Calculated properties

r2SCAN+rVV10 predicts that SrKAsCl6 (#149) has a distance between the nearest arsenic and chlorine atoms of 2.51 angstrom, a distance between the nearest strontium and chlorine atoms of 2.87 angstrom and a distance between the nearest potassium and chlorine atoms of 3.10 angstrom.
DFT-r2SCAN predicts that the titanium iron phosphide TiFe4P2 (#136) has a distance between the nearest iron and phosphorus atoms of 2.26 angstrom and a distance between the nearest titanium and phosphorus atoms of 2.68 angstrom.
r2SCAN+rVV10 gives the calcium lead mercury chloride Ca2PbHgCl8 (#10) a distance between the nearest mercury and chlorine atoms of 2.66 angstrom, a distance between the nearest calcium and chlorine atoms of 2.73 angstrom and a distance between the nearest lead and chlorine atoms of 2.87 angstrom.
DFT-r2SCAN gives the Gd-Ni-Ga compound GdNiGa4 (#63) a distance between the nearest nickel and gallium atoms of 2.31 angstrom, a minimum Ga–Ga interatomic distance of 2.58 angstrom and a distance between the nearest gadolinium and gallium atoms of 2.90 angstrom.
r2SCAN+U gives MgCoSi2O6 (C2/c) a distance between the nearest silicon and oxygen atoms of 1.59 angstrom, a distance between the nearest magnesium and oxygen atoms of 2.03 angstrom and a distance between the nearest cobalt and oxygen atoms of 2.04 angstrom.
DFT-r2SCAN predicts that Rh2SbAs (Pmc21) has a distance between the nearest rhodium and arsenic atoms of 2.37 angstrom and a distance between the nearest rhodium and antimony atoms of 2.62 angstrom.
DFT-r2SCAN gives the Mg-Ni-Rh compound Mg6Ni5Rh (#65) a distance between the nearest magnesium and nickel atoms of 2.60 angstrom and a distance between the nearest magnesium and rhodium atoms of 2.63 angstrom.
r2SCAN+rVV10 gives UI4Br (P-1) a distance between the nearest uranium and bromine atoms of 2.62 angstrom and a distance between the nearest uranium and iodine atoms of 2.86 angstrom.
r2SCAN+rVV10 gives Ge2BrCl3 (#12) a distance between the nearest germanium and chlorine atoms of 2.34 angstrom and a distance between the nearest germanium and bromine atoms of 2.67 angstrom.
r2SCAN+U predicts that the yttrium magnesium vanadium oxide Y2MgVO6 (#14) has a distance between the nearest vanadium and oxygen atoms of 1.88 angstrom, a distance between the nearest magnesium and oxygen atoms of 2.06 angstrom and a distance between the nearest yttrium and oxygen atoms of 2.26 angstrom.
DFT-r2SCAN gives the Co-Ni-Pt compound Co2Ni6Pt (#12) a distance between the nearest cobalt and nickel atoms of 2.43 angstrom, a minimum Ni–Ni interatomic distance of 2.44 angstrom and a distance between the nearest nickel and platinum atoms of 2.52 angstrom.
r2SCAN+rVV10 predicts that NpCl2F (Cm) has a distance between the nearest neptunium and fluorine atoms of 2.36 angstrom, a distance between the nearest chlorine and fluorine atoms of 2.91 angstrom and a distance between the nearest neptunium and chlorine atoms of 2.91 angstrom.
DFT-r2SCAN predicts that the Pt-Cu-Al compound PtCu5Al2 (#55) has a minimum Cu–Cu interatomic distance of 2.53 angstrom and a distance between the nearest platinum and aluminum atoms of 2.57 angstrom.
DFT-r2SCAN predicts that the Sr-Pt-In compound SrPtIn3 (#62) has a distance between the nearest platinum and indium atoms of 2.69 angstrom and a distance between the nearest strontium and indium atoms of 3.35 angstrom.
r2SCAN+U predicts that CrGeMoO6 (P42nm) has a distance between the nearest germanium and oxygen atoms of 1.89 angstrom, a distance between the nearest molybdenum and oxygen atoms of 1.94 angstrom and a distance between the nearest chromium and oxygen atoms of 1.96 angstrom.
r2SCAN+rVV10 gives YNaTeS (#160) a distance between the nearest yttrium and sulfur atoms of 2.78 angstrom, a distance between the nearest sodium and sulfur atoms of 2.98 angstrom and a distance between the nearest yttrium and tellurium atoms of 3.05 angstrom.
r2SCAN+rVV10 gives the beryllium gallium iodide BeGa2I4 (#8) a distance between the nearest beryllium and iodine atoms of 2.38 angstrom and a distance between the nearest gallium and iodine atoms of 3.09 angstrom.
DFT-r2SCAN predicts that the tantalum cobalt boride TaCoB3 (#63) has a minimum B–B interatomic distance of 1.78 angstrom, a distance between the nearest cobalt and boron atoms of 1.99 angstrom and a distance between the nearest tantalum and boron atoms of 2.38 angstrom.
DFT-r2SCAN predicts that the Ca-Zn-Al compound CaZnAl (#44) has a distance between the nearest zinc and aluminum atoms of 2.63 angstrom, a distance between the nearest calcium and aluminum atoms of 3.12 angstrom and a distance between the nearest calcium and zinc atoms of 3.15 angstrom.
r2SCAN+rVV10 gives the cesium thallium silver bromide Cs2TlAg2Br7 (#139) a distance between the nearest silver and bromine atoms of 2.64 angstrom, a distance between the nearest cesium and bromine atoms of 3.58 angstrom and a distance between the nearest thallium and bromine atoms of 3.61 angstrom.
r2SCAN+U predicts that W3O6(P2O7) (P21/m) has a distance between the nearest phosphorus and oxygen atoms of 1.50 angstrom and a distance between the nearest tungsten and oxygen atoms of 1.77 angstrom.
DFT-r2SCAN gives Ba3PtAu (C2/m) a distance between the nearest barium and platinum atoms of 3.19 angstrom and a distance between the nearest barium and gold atoms of 3.35 angstrom.
DFT-r2SCAN predicts that K3NaMg2Pb2 (Pm) has a distance between the nearest magnesium and lead atoms of 2.83 angstrom, a distance between the nearest sodium and lead atoms of 3.44 angstrom and a distance between the nearest potassium and lead atoms of 3.65 angstrom.
DFT-r2SCAN predicts that In2TeO6 (P42/mnm) has a distance between the nearest tellurium and oxygen atoms of 1.93 angstrom and a distance between the nearest indium and oxygen atoms of 2.14 angstrom.